Simulation summary

Compound	Space group	Functional	Remark	Result
tetragonal Y2Si3O3N4	P-42_1m	r²SCAN	-	net magnetic moment 0.00 μB per atom
Dy3GaO6	Cmc21	r²SCAN	4f levels left out	calculated least direct gap 4.44 eV
scheelite-type WBaO4	I4_1/a	r2SCANh	-	net magnetic moment 0.00 μB per atom
monoclinic Zn3LiNaO4	Cm	r²SCAN	-	lattice thermal conductivity along a at 300 K by the Boltzmann equation in r2SCAN 2.78 W/(m K); lattice thermal conductivity along b at 300 K by the Boltzmann equation in r2SCAN 3.85 W/(m K); lattice thermal conductivity along c at 300 K by the Boltzmann equation in r2SCAN 2.69 W/(m K); free path beyond which half of the heat is carried at 300 K by the Boltzmann equation in r2SCAN 18.6 nm; mean lattice thermal conductivity with one isotope of each element at 300 K by the Boltzmann equation in r2SCAN 3.25 W/(m K); share of the heat-carrying phonons' scattering that is by four-phonon collisions at 300 K by the Boltzmann equation in r2SCAN 16.1 %
monoclinic ordered Hg0.5Zn0.5Te0.25Se0.75(210)	C2	r2SCAN+rVV10	-	surface energy 0.39 J/m²
double perovskite MoNiSr2O6	I4/m	r2SCAN+U	-	free path beyond which half of the heat is carried at 300 K by the Boltzmann equation in r2SCAN+U 2.7 nm; share of the heat-carrying phonons' scattering that is by four-phonon collisions at 300 K by the Boltzmann equation in r2SCAN+U 18.7 %
orthorhombic ZnCd2O3	Imm2	r²SCAN	-	density 6.40 g/cm³; energy above competing phases 77 meV/atom; cohesive energy 3.33 eV/atom
ordoñezite (ZnSb2O6)	-	HSE06	-	lattice thermal conductivity in its best direction at 300 K by the Boltzmann equation in HSE06 19.98 W/(m K)